{"formula": "amorphous Si3N4 with 4.3 NH2 and 4.3 NH per nm²", "case": "1,2,4-triazole adsorbed, 1.16 nm² cell, gas at 10 Pa", "xc": "transition-state theory on r2SCAN+rVV10", "remark": "not checked against measurements; one patch of a glass that a learned potential made; the slab has a lower form", "log10 θeq of the intact molecule at 250 °C, neglecting reactions": -3.3}
{"formula": "amorphous Al2O3 with 7.2 OH/nm²", "case": "reaction Mo(CO)6 → Mo(CO)5* + CO at a full inhibitor layer of 2,2,6,6-tetramethyl-3,5-heptanedione (enol) (bound by Hthd + OH* → C11H19O2* + H2O; 1.8 per nm²), 1.11 nm² supercell, gas pressure 10 Pa", "xc": "transition-state theory on ωB97M-V//r2SCAN+rVV10", "remark": "not checked against measurements; a structure isn't fully relaxed; from a constrained structure, not a true saddle; one patch of a glass that a learned potential made; the final products' energy is unknown; the slab has a lower form; with estimated vibrations", "log10 of the net turnover frequency in s⁻¹ at 150 °C, neglecting competing reactions": -51.6, "log10 of the net turnover frequency in s⁻¹ at 250 °C, neglecting competing reactions": -41.8, "log10 of the net turnover frequency in s⁻¹ at 350 °C, neglecting competing reactions": -35.1}
{"formula": "Cl occupying the oxygen site in underdense a-InGaZnO4 (ρ = 5.53 g cm⁻³)", "case": "Fermi level at the conduction band edge, reference states ½Cl2 and ½O2, oxygen site with original nearest neighbors Ga (1.87 Å) and In (2.11, 2.24, 2.42 Å)", "xc": "HSE06 (relaxed in HSE06)", "remark": "a learned potential made the glass; not checked against measurements; one site in one model", "E_form, charge state -1 [eV]": 3.54}
{"formula": "reaction Rh(CH3C(O)CC(CH3)O)(acac)2* → Rh(acac)2* + CH3C(O)CC(CH3)O* on Al/Rh-terminated RhAl(110)", "case": "acac: acetylacetonate", "xc": "harmonic transition-state theory on rev-vdW-DF2", "remark": "this method missed its lab check on barriers; the surface itself rearranges; close to its periodic image, so may depend on the cell's size; the barrier may be too low, as DFT didn't follow the whole path; the barrier may be far too high, as the path may not begin at the reactant's lowest pose; the saddle is mainly another motion than the bond's breaking", "log10 kf(200 °C) in s⁻¹": 4.7, "log10 kf(300 °C) in s⁻¹": 6.9, "log10 kf(400 °C) in s⁻¹": 8.4}
{"formula": "amorphous SiO2 bearing 4.1 silicon-bound CH3 groups per square nanometer", "case": "C atom (in C4H10Al; bonded to 3 H and C; one of 2 alike) of reacted AlEt3 (split into C4H10Al (on O) and C2H5 (on Si)), surface coverage 0.69 nm⁻²", "xc": "PBEsol ΔSCF on r2SCAN+rVV10 geometries", "remark": "its lab check passed, but had no case like this; one small patch, and a learned potential made the glass; other products may be lower", "C 1s BE (vs. E_vac of the adsorbate-free surface, one-point calibration to experiment) [eV]": 290.19}
{"formula": "low-k organosilicate glass (SiCOH) with a 2:3 CH3:Si ratio (Si27C18O45H54 supercell)", "case": "one Cl2 molecule, at the bottleneck in one periodic cell, closest contact 2.47 Å between Cl of the gas and H of the glass, opening centred 1.74 Å from the nearest atom of the undisturbed structure", "xc": "r2SCAN+rVV10", "remark": "not checked against measurements; the glass is a bond-switching model; for the intact gas, which may also react with the glass; what the saddle joins is unconfirmed; a lower path may be missing; the top is approximate, as no saddle converged", "permeation barrier (highest point on the lowest-barrier path through the glass, relative to the free gas) [eV]": 0.32, "activation energy for diffusion, from the most stable site to the top of the easiest path through the glass [eV]": 0.79, "zero-point vibrational energy correction to the permeation barrier height [eV]": 0.03}
{"formula": "bare Mo(110) slab", "case": "reaction [C4H9S]* + AlEt3 → Et* + [C4H9S]AlEt2 (AlEt3 = triethylaluminium) at a full inhibitor layer of butanethiol (bound by BuSH → C4H9S* + ½ H2; 5.9 per nm²), 1.54 nm² of surface per supercell", "xc": "r2SCAN+rVV10", "remark": "not checked against measurements; from a constrained structure, not a true saddle", "transition-state energy referenced to the reactants at infinite separation [eV]": 3.22, "reaction barrier from the adsorbed state [eV]": 3.78}
{"formula": "ZrO2 (zirconium dioxide)", "sg": "Pca21", "case": "O-site H, lattice site of multiplicity 4 and Wyckoff letter a, bonded to 3 Zr and 1 O, bond lengths averaging 2.23 Å", "xc": "r²SCAN", "remark": "this charge state isn't settled", "Bader charge on H for defect charge state q = -2 [e]": -0.69, "Bader charge on H for defect charge state q = -3 [e]": -0.67}
{"formula": "α-gallium(III) oxide", "sg": "R-3c", "case": "oxygen vacancies, neutral charge state", "xc": "HSE", "remark": "a lower structure may have been missed; this charge state may not be the stable one", "separation between the vacancy site and its nearest Ga neighbour [Å]": 1.61, "distance of the 2nd closest Ga atom from the vacancy site [Å]": 1.65, "distance from the vacancy site to the 3rd–4th closest Ga atoms [Å]": 2.19}
{"formula": "4H-silicon carbide", "case": "defect pair of C-site Cl and a C-on-Si antisite, 4H polytype, charge +1, on the C site with 4 Si at 1.88 to 1.90 Å and the Si site with 4 C at 1.88 to 1.89 Å, atom: C with 3 C at 1.61 to 1.62 Å, part of the defect", "xc": "HSE06 ΔSCF on r2SCAN geometries", "remark": "such values missed their lab check", "C 1s core-level binding energy shift relative to the average over C sites in the perfect crystal [eV]": 1.48}
{"formula": "ionizing collision of an electron with a free SiH3O molecule producing SiH3 + O⁺ + 2e", "case": "parent molecule: siloxy radical", "xc": "r2SCAN-D4//ωB97X-D3(BJ)", "remark": "not checked against measurements", "thermodynamic threshold (T = 0 K) [eV]": 18.30}
{"formula": "bare Ru(0001) slab", "case": "methoxo(methyl)bis(methylcyclopentadienyl)hafnium adsorbed on a full inhibitor layer of trimethoxy(propyl)silane (bound by Si(nPr)(OMe)3 → SiC6H15O3* + ½ H2; 1.9 per nm²), 1.57 nm² of surface per supercell", "xc": "optB88-vdW//r2SCAN+rVV10", "remark": "not checked against measurements", "molecular adsorption energy (negative if bound) [eV]": -1.00}
{"formula": "single Na impurity in OSG (SiCOH) with a CH3/Si ratio of 1", "case": "q = +1, average of the lowest-energy sites of the cells", "xc": "r²SCAN", "remark": "the glass is a bond-switching model", "Bader charge of Na [e]": 0.90, "N↑ − N↓ [Bohr magnetons]": 0}
{"formula": "gaseous SnCl2(PMe3)⁺", "case": "doublet, cation of: dichloro(trimethylphosphine)tin", "xc": "ωB97X-D3(BJ)", "zero point energy (ZPE) [eV]": 3.207}
{"formula": "Si (silicon)", "sg": "Fd-3m", "case": "Ti replacing Si at the 90° Lomer dislocation, Burgers vector 1/2⟨110⟩, line along ⟨110⟩, glide plane (001), core structure: 5/7 ring, one defect per 15.4 Å of line", "xc": "r²SCAN", "remark": "this method missed its lab check; the crystal between the cell's cores is strongly sheared", "Eb to the dislocation (Eb > 0 attractive), EF − E_VBM = 0.21 eV [eV]": 1.32, "Eb to the dislocation (Eb > 0 attractive), EF − E_VBM = 0.54 eV [eV]": 1.32}
{"formula": "wurtzite AlN", "sg": "P63mc", "case": "vacancy of Al next to interstitial H, charge -1, spin 1/2, about Cs symmetry, nucleus: N with 3 Al at 1.87 Å, with the most spin", "xc": "PBEsol on HSE06 geometries", "a_iso(¹⁴N) [MHz]": 16.9, "dipolar hyperfine coupling T of ¹⁴N (A∥ = A_iso + 2T) [MHz]": 26.1, "¹⁴N quadrupole coupling constant e²qQ/h [MHz]": 3.64, "net unpaired spin inside the atomic Voronoi polyhedron [electrons]": 0.565}